According to LDA, matlockite-type barium fluoride chloride [P4/nmm] has a longitudinal sound speed c_l of 4.19 km s⁻¹, a S-wave velocity V_S of 2.15 km s⁻¹ and a T_Debye of 257 K.